PBEsol gives Mo45Si30N25 with an amorphous structure (generated by melt quenching) (remark: a learned potential made the glass) a typical distance from N to the nearest N of 2.65 Å, a typical distance from N to the nearest Si of 1.78 Å, a typical distance from N to the nearest Mo of 2.04 Å, a typical distance from Si to the nearest Si of 2.51 Å, a typical distance from Si to the nearest Mo of 2.49 Å and a typical distance from Mo to the nearest Mo of 2.71 Å. PBEsol gives amorphous Mo54Si36N10 (melt-quenched) (remark: a learned potential made the glass) a typical distance from N to the nearest N of 3.27 Å, a typical distance from N to the nearest Si of 2.63 Å, a typical distance from N to the nearest Mo of 2.02 Å, a typical distance from Si to the nearest Si of 2.49 Å, a typical distance from Si to the nearest Mo of 2.47 Å and a typical distance from Mo to the nearest Mo of 2.71 Å.